| crystal | case | functional | remark | result |
|---|---|---|---|---|
| TaBr5(ad) + Al(CH3CH(CH2)CH3)2(ad) → TaBr4(ad) + Al(CH3CH(CH2)CH3)2Br(ad) on Al3Ta(110) (Al-terminated) | - | rev-vdW-DF2 | this method puts whole depositions too far uphill | reaction energy at infinite separation of the adsorbed species -1.45 eV |
| amorphous SiO2 surface bearing 4.1 OH groups per nm² | reaction O-H* + Ge2H6 → O-GeH2(GeH3)* + H2, surface cell area 1.45 nm² | HSE06-D3(BJ)//r2SCAN+rVV10 | not checked against measurements; one patch of a glass that a learned potential made; the slab has a lower form | ΔEr for forming the adsorbed products from the non-interacting reactants -0.45 eV; net reaction energy with reactants and products at infinite separation -0.41 eV; by-product desorption energy 0.04 eV |